Computed values

* monoclinic Pt5Ag3 intermetallic (No. 12), Li-for-Ag substitution (Li_Ag) (site 1 of 2), 1-in-9 replacement: HSE06 hybrid DFT near-Fermi-level density of states (DOS, window half-width ≈ 0.4 eV) 0.591 states/eV per atom
* mitrofanovite Pt3Te4 (R-3m), Y substituting for Pt (next to 6 Te), 1 in 21: v2-sregTM near-Fermi-level density of states (DOS, window half-width ≈ 0.4 eV) 0.390 states/eV per atom
* rhombohedral magnesium tin indium sulfide MgSnIn4S8 (No. 160): N12 near-Fermi-level density of states (DOS, window half-width ≈ 0.4 eV) 0.171 states/eV per atom
* tetragonal Pt9AlSn2 intermetallic (No. 123), Ni-for-Pt substitution (Ni_Pt) (site 3 of 4), 1-in-36 replacement: r2SCAN meta-GGA near-Fermi-level density of states (DOS, window half-width ≈ 0.4 eV) 0.409 states/eV per atom